We ran LAK on Li2CaBr4 (space group C2/m) (remark: doubtful: it includes the strain energy of another functional's geometry) and found that its ΔHf is -2.10 eV/atom.

When Sr2IrO3 (space group Immm) is calculated with r2SCAN+D3(BJ), the ΔHf is -2.24 eV/atom.

We ran vdW-DF3-opt2 on Pb2CdSeTe2 (space group C2/m) (remark: doubtful: it includes the strain energy of another functional's geometry) and found that its ΔHf is -0.39 eV/atom.

We ran HSE06 on Hf3UN4 (space group Pm-3m) and found that its ΔHf is -1.68 eV/atom.

We ran PBEsol on Sr2GeO4 (space group P21/c) and found that its ΔHf is -2.59 eV/atom.

When Pb2CdTe3 (space group P-3m1) is calculated with PET-OMat-S (machine-learned potential), the ΔHf is -0.37 eV/atom.

When TiRh2 (space group Pnma) is calculated with LDA (remark: doubtful: it includes the strain energy of another functional's geometry), the ΔHf is -0.74 eV/atom.

When Sc2InAlN4 (space group P4mm) is calculated with r2SCAN+D3(BJ), the ΔHf is -1.38 eV/atom.

We ran PBEsol on TaNb2Ge2 (space group P4/mbm) and found that its ΔHf is -0.47 eV/atom.

We ran mBEEF on YPdSn (space group P-62m) (remark: doubtful: it includes the strain energy of another functional's geometry) and found that its ΔHf is -1.10 eV/atom.

When a two-dimensional crystal of SnGeSSe3 (space group P2_1/m) (1 layer) is calculated with rVV10, the ΔHf is -0.13 eV/atom.

When Ir2Pd2CoNi3Si4 (space group Fmm2) is calculated with PBEsol, the ΔHf is -0.62 eV/atom.

We ran vdW-DF3-opt1 on CsF2 (space group I4/mmm) (remark: doubtful: it includes the strain energy of another functional's geometry) and found that its ΔHf is -1.97 eV/atom.

We ran PET-MAD-S 1.6 (machine-learned potential) on Ga3Al4N3As4 (space group Imm2) and found that its ΔHf is -0.45 eV/atom.

When a two-dimensional crystal of IrSnSe4 (space group C2/m) (1 layer) is calculated with optB86b-vdW (remark: doubtful: it includes the strain energy of another functional's geometry), the ΔHf is -0.19 eV/atom.

We ran rVV10 on In3Bi2SbS6 (space group Cm) and found that its ΔHf is -0.46 eV/atom.

When KLaYMnO5 (space group Imm2) is calculated with r2SCAN+rVV10, the ΔHf is -3.00 eV/atom.

When TaW3Al12 (space group Immm) is calculated with PBEsol, the ΔHf is -0.16 eV/atom.

When DyZnAl (space group P-62m) is calculated with PBEsol, the ΔHf is -0.44 eV/atom.

We ran PBEsol on NbIrIn (space group P-62m) and found that its ΔHf is -0.29 eV/atom.

We ran HSE06 on RhIr2Te6 (space group C2/m) (remark: doubtful: it includes the strain energy of another functional's geometry) and found that its ΔHf is -0.49 eV/atom.

When Hg2Zn3Se4Te (space group R3m) is calculated with rev-vdW-DF2 (remark: doubtful: it includes the strain energy of another functional's geometry), the ΔHf is -0.38 eV/atom.

When Y4Cd4AlGa3 (space group Imm2) is calculated with BEEF-vdW (remark: doubtful: it includes the strain energy of another functional's geometry), the ΔHf is -0.41 eV/atom.

When Rb5H3Cl2 (space group C2/m) is calculated with PBEsol, the ΔHf is -0.89 eV/atom.

When Ba2Pd6AlSb (space group R-3m) is calculated with SevenNet-0 (machine-learned potential), the ΔHf is -0.67 eV/atom.

When HfNbCS (space group P-6m2) is calculated with HSE06 (remark: doubtful: it includes the strain energy of another functional's geometry), the ΔHf is -1.22 eV/atom.

When SbGaS2Te (space group Cc) is calculated with r2SCAN (remark: doubtful: it includes the strain energy of another functional's geometry), the ΔHf is -0.42 eV/atom.

We ran HSE06 on Sc3ZnAl3Ge2 (space group P-62m) (remark: doubtful: it includes the strain energy of another functional's geometry) and found that its ΔHf is -0.61 eV/atom.

We ran r2SCAN on Sr2P2O7 (space group C2/m) and found that its ΔHf is -3.00 eV/atom.

We ran SevenNet-0 (machine-learned potential) on Sc6ReO12 (space group R-3) and found that its ΔHf is -3.17 eV/atom.

We ran MS2 on SnPb2TeO4Br2 (space group Amm2) (remark: doubtful: it includes the strain energy of another functional's geometry) and found that its ΔHf is -1.26 eV/atom.

We ran PBEsol on In8GaSi (space group P1) and found that its ΔHf is 0.09 eV/atom.